First-principles data

When Ir₁₂TaTi₃ [P4/mmm] is calculated with r2SCAN, the mean Bader basin volume (Ti) is 8.3 Å³, the mean Bader basin volume (Ta) is 10.9 Å³ and the mean Bader basin volume (Ir) is 16.2 Å³. When GdRbCs₂F₆ [Fm3̄m] is calculated with r2SCAN shifted to the HSE06 gap, the refractive index at long wavelengths is 1.46, the electronic permittivity is 2.12, the refractive index at 589 nm is 1.46, the Abbe number is 91, the onset of direct absorption at 1 per μm is 8.82 eV and the computed onset above band gap is 0.99 eV. When Ti2Pd4Au3 [C2/m] is calculated with r2SCAN, the elastic constant (C44) is 92.7 GPa, the elastic constant (C55) is 57.2 GPa, the elastic constant (C66) is 87.9 GPa, the elastic constant (C15) is 14.5 GPa, the elastic constant (C25) is 3.0 GPa and the elastic constant (C35) is -21.9 GPa. When NpK₂O₂Cl₄ [C2/m] is calculated with r2SCAN+rVV10 shifted to the HSE06 gap, the onset of direct absorption at 1 per μm is 4.36 eV, the computed onset above band gap is 1.12 eV, the onset of direct absorption at 10 per μm is 4.45 eV, the direct absorption at 589 nm is 0.00 per μm and the efficiency of an ideal solar cell 0.5 μm thick by direct absorption is 0.0 %. When Ga₄AuPtSr₂ [Amm2] is calculated with r2SCAN, the colour CIELAB (L*) is 76, the colour CIELAB (a*) is 5, the colour CIELAB (b*) is 5 and the colour CIELAB (C*) is 7. When SbSe [Imm2] is calculated with r2SCAN+rVV10, the states at the Fermi level is 0.035 per eV per atom. When RuMo₄Nb₅ [P4/mmm] is calculated with r2SCAN, the reflectance (450 nm) is 56 %, the reflectance (550 nm) is 58 %, the reflectance (633 nm) is 63 % and the reflectance (650 nm) is 64 %. We ran r2SCAN with spin–orbit coupling on AcZnIO6 [P312] and found that its valence spin splitting is 62 meV and its conduction spin splitting is 0.00 meV. When V₆PbO₁₁ [C2/m] is calculated with HSE06, the computed band gap is 1.20 eV. When C₂₉H₂₉NO₈S₂ [P1] is calculated with r2SCAN+rVV10, the nearest neighbours (C–H) is 1.08 Å, the nearest neighbours (C–O) is 1.21 Å, the nearest neighbours (C–C) is 1.38 Å, the nearest neighbours (O–S) is 1.43 Å and the nearest neighbours (C–N) is 1.44 Å. When Ga₂AuCa [Cmcm] is calculated with r2SCAN, the width of hyperbolic range is 0.00 eV and the mean interband ε2 from 800 to 2500 nm is 30. Measurements on PtMn3 (Pm-3m) find a bulk modulus of 111 GPa. When PtMn₃ [I4/mmm] is calculated with r2SCAN, the log moment slope with log volume is 0.59 and the hydrostatic bulk modulus is 123 GPa. When PdCu5Au6 [Cmmm] is calculated with r2SCAN, the permittivity at 633 nm (ε1) is -9.5 and the permittivity at 633 nm (ε2) is 11. When La2ScTaO7 [Imma] is calculated with r2SCAN, the electrons per atom (filled shells, La 5d) is 1.1, the band centre from the valence band top (filled shells, La 5d) is -2.70 eV, the electrons per atom (filled shells, La 4f) is 0.2, the band centre from the valence band top (filled shells, La 4f) is -1.67 eV, the electrons per atom (filled shells, Sc 3d) is 1.1 and the band centre from the valence band top (filled shells, Sc 3d) is -2.19 eV. We ran r2SCAN+rVV10 on the 121Sb Mössbauer spectrum of AuAgSb₄ [P2/m] and found that its mean isomer shift against InSb is -1.94 mm/s. When CuPbF₆ [P1̄] is calculated with r2SCAN shifted to the HSE06 gap, the onset of direct absorption at 1 per μm is 2.84 eV, the computed onset above band gap is 0.05 eV, the onset of direct absorption at 10 per μm is 2.90 eV, the direct absorption at 589 nm is 0.00 per μm and the efficiency of an ideal solar cell 0.5 μm thick by direct absorption is 6.5 %.